Simulation summary

Crystal  Symmetry  System  Functional  Remark  Result
tetragonal Co₄NaF₁₃  I-4  -  PBE+U  -  formation energy per atom -2.17 eV/atom
CoPb2  C2/m  -  DFT-r2SCAN  doubtful  formation energy per atom 0.31 eV/atom
monoclinic C₈H₆N₂S₆  P2₁/c  at a pressure of 1.5 GPa  rVV10  -  calculated VBM–CBM gap 0.31 eV
NbW3C4  Fmm2  -  DFT-HSE06  -  formation energy per atom -0.20 eV/atom
monoclinic PdSi₂  C2/m  -  OFR2  -  density of states within about 0.2 eV of the Fermi energy 0.262 states/eV per atom
tetragonal AgNiCr₂  P4/mmm  in the unit cell of Cr₂NiCu  DFT-PBEsol  -  density of states within about 0.4 eV of the Fermi energy 0.987 states/eV per atom; highest spin magnetic moment among all atomic sites 1.456 Bohr magnetons; MAE per atom (> 0 for easy axis) 0.019 meV/atom; magneto-crystalline anisotropy energy (MAE) per volume (positive values favour an easy axis) 0.275 MJ/m³; orbital magnetic moment μL of the most magnetic species -0.006 Bohr magnetons
hexagonal BeRbAs  P6₃/mmc  -  DFT-HSE06  -  bulk modulus B0 41 GPa
TaRhNi4  F-43m  +2% biaxial strain in the (111) plane  DFT-HSE06  -  V/N 12.1 A^3/atom
Pd2TeSeS2  P1  P1 order with 44% unlike pairs  DFT-PBEsol  -  formation energy per atom -0.29 eV/atom
trigonal Sn₃Ge₁₂Pb  P3m1  -1% uniaxial deformation along [11-20]  optPBE-vdW  -  V/N 27.5 A^3/atom
trigonal Mg₃HgS₃Te  P3m1  -  PET-MAD-S 1.6+D3(BJ) (machine-learned potential)  -  GH 16.48 GPa; E_Hill 44.67 GPa; elastic stiffness constant C11 74.50 GPa; elastic stiffness constant C12 42.52 GPa; elastic stiffness constant C13 36.87 GPa; elastic stiffness constant C33 80.72 GPa
tetragonal MnCs₂F₄  I4/mmm  -  DFT-r2SCAN  -  formation energy per atom -3.00 eV/atom
monoclinic Mg₆S₅Se  C2/m  -  DFT-PBEsol  -  static relative permittivity 15.3
InAlAsSb  P4/mmm  on the lattice of InGaAsSb  PBEsol+SOC  -  density of states within about 0.2 eV of the Fermi energy 0.528 states/eV per atom; average electron speed at the Fermi level 7.383 10⁵ m/s
tetragonal TiLa₂N₂Te₂  I4/mmm  -  DFT-r2SCAN  -  V/N 21.9 A^3/atom
tetragonal MoLu₂O₆  I-42m  -  DFT-PBEsol  -  bulk modulus B0 141 GPa